Calculated properties

| compound | system | method | remark | Si-Si distance (bond to the leaving group) [Å] | magnitude of the imaginary frequency [cm-1] |
|---|---|---|---|---|---|
| third transition structure on the aqueous HF2⁻ pathway for Si-Si bond breaking in Si(SiH3)(OH)2-SiH3 as a cluster model of silicon | 2 further explicit waters, etchant at 1 mol/L, associative path; at this point: 3 H transfers | B3LYP-D4/C-PCM | - | 4.114 | 686 |
| TS2 for aqueous cleavage of the Si-Si bond of Si(SiH3)F2-SiH3 (silicon cluster model) by OH⁻ | 6 further explicit waters, etchant at 1 mol/L, associative path; at this point: Si-Si breaks | B3LYP-D4/C-PCM | the vibrations don't confirm a saddle | 3.242 | 25 |